We ran r²SCAN+rVV10 on orthorhombic MnK2S2 (Ibam, #72) and found that its rms atomic displacement of potassium per Cartesian direction at 298 K is 0.148 Å, its rms atomic displacement of manganese per Cartesian direction at 298 K is 0.118 Å and its rms atomic displacement of sulfur per Cartesian direction at 298 K is 0.132 Å. When cubic FeNaRb2F6 (Fm-3m, #225) is calculated with r²SCAN+U, the rms atomic displacement of rubidium per Cartesian direction at 298 K is 0.118 Å, the rms atomic displacement of sodium per Cartesian direction at 298 K is 0.102 Å, the rms atomic displacement of iron per Cartesian direction at 298 K is 0.084 Å and the rms atomic displacement of fluorine per Cartesian direction at 298 K is 0.125 Å. We ran DFT (r2SCAN) on Sr6YAl(BO3)6 (R-3) and found that its rms atomic displacement of strontium per Cartesian direction at 298 K is 0.083 Å, its rms atomic displacement of yttrium per Cartesian direction at 298 K is 0.072 Å, its rms atomic displacement of aluminum per Cartesian direction at 298 K is 0.068 Å, its rms atomic displacement of boron per Cartesian direction at 298 K is 0.075 Å and its rms atomic displacement of oxygen per Cartesian direction at 298 K is 0.088 Å. We ran r²SCAN+U on UGeO4 (I41/a) and found that its rms atomic displacement of uranium per Cartesian direction at 298 K is 0.061 Å, its rms atomic displacement of germanium per Cartesian direction at 298 K is 0.061 Å and its rms atomic displacement of oxygen per Cartesian direction at 298 K is 0.080 Å. When orthorhombic KClO4 is calculated with DFT (r2SCAN), the rms atomic displacement of potassium per Cartesian direction at 298 K is 0.169 Å, the rms atomic displacement of chlorine per Cartesian direction at 298 K is 0.141 Å and the rms atomic displacement of oxygen per Cartesian direction at 298 K is 0.188 Å. We ran DFT (r2SCAN) on monoclinic Sn2Cu2Ca (C2/m, #12) and found that its rms atomic displacement of calcium per Cartesian direction at 298 K is 0.117 Å, its rms atomic displacement of copper per Cartesian direction at 298 K is 0.102 Å and its rms atomic displacement of tin per Cartesian direction at 298 K is 0.096 Å. We ran DFT (r2SCAN) on AlB2-type YB2 and found that its rms atomic displacement of yttrium per Cartesian direction at 298 K is 0.055 Å and its rms atomic displacement of boron per Cartesian direction at 298 K is 0.067 Å. We ran DFT (r2SCAN) on Cu3NbSeS3 (R3m) and found that its rms atomic displacement of copper per Cartesian direction at 298 K is 0.120 Å, its rms atomic displacement of niobium per Cartesian direction at 298 K is 0.078 Å, its rms atomic displacement of selenium per Cartesian direction at 298 K is 0.099 Å and its rms atomic displacement of sulfur per Cartesian direction at 298 K is 0.099 Å. When Ba3ZnSb2O9 (P-3m1) is calculated with DFT (r2SCAN), the rms atomic displacement of barium per Cartesian direction at 298 K is 0.073 Å, the rms atomic displacement of zinc per Cartesian direction at 298 K is 0.079 Å, the rms atomic displacement of antimony per Cartesian direction at 298 K is 0.053 Å and the rms atomic displacement of oxygen per Cartesian direction at 298 K is 0.088 Å. We ran DFT (r2SCAN) on monoclinic RuBiSe (P21/c, #14) and found that its rms atomic displacement of bismuth per Cartesian direction at 298 K is 0.066 Å, its rms atomic displacement of ruthenium per Cartesian direction at 298 K is 0.058 Å and its rms atomic displacement of selenium per Cartesian direction at 298 K is 0.066 Å. When tetragonal TaIrO4 (I41md, #109) is calculated with DFT (r2SCAN), the rms atomic displacement of iridium per Cartesian direction at 298 K is 0.050 Å, the rms atomic displacement of tantalum per Cartesian direction at 298 K is 0.060 Å and the rms atomic displacement of oxygen per Cartesian direction at 298 K is 0.072 Å. We ran r²SCAN+rVV10 on Na6MnTe4 (P63mc) and found that its rms atomic displacement of sodium per Cartesian direction at 298 K is 0.188 Å, its rms atomic displacement of manganese per Cartesian direction at 298 K is 0.138 Å and its rms atomic displacement of tellurium per Cartesian direction at 298 K is 0.149 Å. When monoclinic Al2CuCl8 (P21/c, #14) is calculated with r²SCAN+rVV10, the rms atomic displacement of copper per Cartesian direction at 298 K is 0.176 Å, the rms atomic displacement of aluminum per Cartesian direction at 298 K is 0.158 Å and the rms atomic displacement of chlorine per Cartesian direction at 298 K is 0.186 Å. We ran r²SCAN+U on rhombohedral Cr2MnZnO6 (R3, #146) and found that its rms atomic displacement of zinc per Cartesian direction at 298 K is 0.074 Å, its rms atomic displacement of manganese per Cartesian direction at 298 K is 0.052 Å, its rms atomic displacement of chromium per Cartesian direction at 298 K is 0.053 Å and its rms atomic displacement of oxygen per Cartesian direction at 298 K is 0.066 Å. When orthorhombic Pd5Mn3 (Cmmm, #65) is calculated with DFT (r2SCAN), the rms atomic displacement of manganese per Cartesian direction at 298 K is 0.080 Å and the rms atomic displacement of palladium per Cartesian direction at 298 K is 0.075 Å. When rhombohedral RbKB2H8 (R-3m, #166) is calculated with DFT (r2SCAN), the rms atomic displacement of rubidium per Cartesian direction at 298 K is 0.162 Å, the rms atomic displacement of potassium per Cartesian direction at 298 K is 0.162 Å, the rms atomic displacement of boron per Cartesian direction at 298 K is 0.160 Å and the rms atomic displacement of hydrogen per Cartesian direction at 298 K is 0.222 Å. When rhombohedral RuCa3NaO6 (R-3c, #167) is calculated with DFT (r2SCAN), the rms atomic displacement of sodium per Cartesian direction at 298 K is 0.093 Å, the rms atomic displacement of calcium per Cartesian direction at 298 K is 0.080 Å, the rms atomic displacement of ruthenium per Cartesian direction at 298 K is 0.057 Å and the rms atomic displacement of oxygen per Cartesian direction at 298 K is 0.083 Å. When SrLaON (Pmma) is calculated with DFT (r2SCAN), the rms atomic displacement of strontium per Cartesian direction at 298 K is 0.087 Å, the rms atomic displacement of lanthanum per Cartesian direction at 298 K is 0.083 Å, the rms atomic displacement of oxygen per Cartesian direction at 298 K is 0.100 Å and the rms atomic displacement of nitrogen per Cartesian direction at 298 K is 0.100 Å. We ran DFT (r2SCAN) on monoclinic HoSeO3F (P21/c, #14) and found that its rms atomic displacement of holmium per Cartesian direction at 298 K is 0.072 Å, its rms atomic displacement of selenium per Cartesian direction at 298 K is 0.074 Å, its rms atomic displacement of oxygen per Cartesian direction at 298 K is 0.096 Å and its rms atomic displacement of fluorine per Cartesian direction at 298 K is 0.105 Å. We ran DFT (r2SCAN) on Ni2GeSi (Pmc21) and found that its rms atomic displacement of nickel per Cartesian direction at 298 K is 0.071 Å, its rms atomic displacement of germanium per Cartesian direction at 298 K is 0.069 Å and its rms atomic displacement of silicon per Cartesian direction at 298 K is 0.074 Å. When tetragonal AlGaZnSe4 (I-4, #82) is calculated with DFT (r2SCAN), the rms atomic displacement of zinc per Cartesian direction at 298 K is 0.112 Å, the rms atomic displacement of gallium per Cartesian direction at 298 K is 0.101 Å, the rms atomic displacement of aluminum per Cartesian direction at 298 K is 0.097 Å and the rms atomic displacement of selenium per Cartesian direction at 298 K is 0.098 Å. When Ga2SeS (P-3m1) is calculated with r²SCAN+rVV10, the rms atomic displacement of gallium per Cartesian direction at 298 K is 0.109 Å, the rms atomic displacement of selenium per Cartesian direction at 298 K is 0.108 Å and the rms atomic displacement of sulfur per Cartesian direction at 298 K is 0.106 Å. We ran DFT (r2SCAN) on rhombohedral SnAg6F12 (R-3, #148) and found that its rms atomic displacement of silver per Cartesian direction at 298 K is 0.142 Å, its rms atomic displacement of tin per Cartesian direction at 298 K is 0.113 Å and its rms atomic displacement of fluorine per Cartesian direction at 298 K is 0.179 Å. When La3Ga5O12 (Ia-3d) is calculated with DFT (r2SCAN), the rms atomic displacement of lanthanum per Cartesian direction at 298 K is 0.066 Å, the rms atomic displacement of gallium per Cartesian direction at 298 K is 0.064 Å and the rms atomic displacement of oxygen per Cartesian direction at 298 K is 0.074 Å.